DFT results

HSE06 ΔSCF on r2SCAN+rVV10 geometries predicts that a surface F atom (bonded to Hf; accepting an H bond from N; 1.6 Å below the adsorbate-free surface's top heavy atom) beside intact adsorbed NH3 on non-crystalline HfO2 carrying 6.7 fluorine atoms per nm² of surface (coverage 0.84 per nm²) (remark: its lab check passed, but had no case like this; one small patch, and a learned potential made the glass; the surface is metastable, as it has a lower form; a bond of the surface opens) has a F 1s binding energy (referenced to the vacuum level of the adsorbate-free surface, calibrated to one measured line) of 690.52 eV.

PBEsol ΔSCF on r2SCAN+rVV10 geometries gives an F atom (bonded to Mo, and to 2 La of the surface) of intact adsorbed MoF6 on hydroxyl-covered hexagonal La2O3(0001) bearing 10.0 OH groups per square nanometer (coverage 0.83 per nm²) (remark: its lab check passed, but had no case like this; one of several forms of this termination; the surface is metastable, as it has a lower form; a bond of the surface opens; a little less sure, as it converged slowly) a F 1s binding energy (referenced to the vacuum level of the adsorbate-free surface, calibrated to one measured line) of 688.12 eV.

RPBE ΔSCF on r2SCAN+rVV10 geometries gives an F atom (in F4W; bonded to W; one of 2 alike) of the adsorbed product of the step WF5* → WF4* + F* (earlier: WF6 dissociates at its bond to F) on Co(0001) (clean surface) (coverage 1.19 per nm²) (remark: its lab check passed, but had no case like this; the product may have lower forms) a F 1s BE (vs. E_F, one-point calibration to experiment) of 684.61 eV.

HSE06 ΔSCF on r2SCAN+rVV10 geometries gives an F atom (in C5HF6O2; bonded to C; 1.6 Å above the adsorbate-free surface's top heavy atom; one of 2 alike) of reacted hexafluoroacetylacetone (enol) (split into C5HF6O2 (on Y) and H (on O)) on fluorinated bixbyite-type Y2O3(111) with 3.1 F atoms/nm² in bridge sites (coverage 0.52 per nm²) (remark: its lab check passed, but had no case like this; other products may be lower) a F 1s binding energy (referenced to the vacuum level of the adsorbate-free surface, calibrated to one measured line) of 693.64 eV.

RPBE ΔSCF on r2SCAN+rVV10 geometries gives an F atom (bonded to C) of intact adsorbed CF on bare, unpassivated (001) surface of the C54 polymorph of TiSi2 (coverage 0.64 per nm²) (remark: its lab check passed, but had no case like this; the thin slab distorts; the surface is metastable, as it has a lower form; at best metastable, as a reacted form is lower) a F 1s BE (vs. E_F, one-point calibration to experiment) of 685.45 eV.

r2SCAN ΔSCF on r2SCAN+rVV10 geometries predicts that a surface F atom (bonded to Si, and to Hf of the adsorbate; level with the adsorbate-free surface's top heavy atom) beside intact adsorbed HfCl4 on (0001)-oriented β-Si3N4 with 6.0 F per nm² and 6.0 NH per nm² (coverage 0.67 per nm²) (remark: its lab check passed, but had no case like this) has a F 1s binding energy (referenced to the vacuum level of the adsorbate-free surface, calibrated to one measured line) of 692.52 eV.

PBEsol ΔSCF on r2SCAN+rVV10 geometries predicts that an F atom (bonded to S; one of 5 alike) of intact adsorbed SF6 on hydroxylated monoclinic ZrO2(-111), with 4.5 bridging OH per nm² (coverage 0.75 per nm²) (remark: its lab check passed, but had no case like this; less sure, as electrons probably drifted into a level that the hole pulls down) has a F 1s binding energy (referenced to the vacuum level of the adsorbate-free surface, calibrated to one measured line) of 693.51 eV.

PBEsol ΔSCF on r2SCAN+rVV10 geometries predicts that an F atom (bonded to Al of the surface) of reacted F2 (split into 2 × F (on Al)) on bare, unpassivated (10-10) AlN (coverage 1.08 per nm²) (remark: its lab check passed, but had no case like this; other products may be lower) has a F 1s binding energy (referenced to the vacuum level of the adsorbate-free surface, calibrated to one measured line) of 689.25 eV.

PBEsol ΔSCF on r2SCAN+rVV10 geometries predicts that an F atom (in FN; bonded to N) of reacted NF3 (split into FN (on Ge and Si), F (on Si) and F (on Ge)) on Si0.5Ge0.5(100)-(2×1), with one Cl on each dimer atom (coverage 0.82 per nm²) (remark: one random arrangement of the alloy; other products may be lower; less sure, as electrons probably drifted into a level that the hole pulls down) has a F 1s binding energy (referenced to the vacuum level of the adsorbate-free surface, calibrated to one measured line) of 690.88 eV.

RPBE ΔSCF on r2SCAN+rVV10 geometries gives an F atom (in F5Mo; bonded to Mo; F-Mo 1.82 Å) of reacted MoF6 (split into F5Mo (on O and W) and F (on W)) on W(110), with half a layer of O in threefold hollows (2×1) (coverage 0.88 per nm²) (remark: its lab check passed, but had no case like this; other products may be lower) a F 1s BE (vs. E_F, one-point calibration to experiment) of 684.43 eV.

PBEsol ΔSCF on r2SCAN+rVV10 geometries gives an F atom (bonded to Ta) of intact adsorbed TaF5 on bare, unpassivated (100) TiN (coverage 0.86 per nm²) (remark: its lab check passed, but had no case like this) a F 1s BE (vs. E_F, one-point calibration to experiment) of 684.88 eV.

RPBE ΔSCF on r2SCAN+rVV10 geometries predicts that an F atom (bonded to W, and to Ta of the surface; F-W 2.10 Å, F-surface Ta 2.13 Å; one of 4 alike) of intact adsorbed WF6 on uncovered, distorted (100) face of TaN in its cubic phase (coverage 0.65 per nm²) (remark: its lab check passed, but had no case like this; the thin slab distorts; the surface is metastable, as it has a lower form; a lower magnetic state wasn't used; the slab is probably too thin, so it may be 0.4 eV off; a bond of the surface opens) has a F 1s BE (vs. E_F, one-point calibration to experiment) of 685.23 eV.